MgBeSiC$_{2}$ (space group #156) by r²SCAN → formation enthalpy -0.15 eV per atom